Calculated properties

MoF adsorbate on the Si termination of hexagonal MoSi2(10-11) by RPBE//rev-vdW-DF2 (remark: the same calculation in rev-vdW-DF2 missed its lab check) => formation energy, ΔE_form, using solid Mo, HF gas and H2 gas as references -0.80 eV
BC adsorbed on Mo(321) by optB88-vdW//rev-vdW-DF2 (remark: the same calculation in rev-vdW-DF2 missed its lab check) => reaction energy to form it from the gases BH3, CH4 and H2 -0.69 eV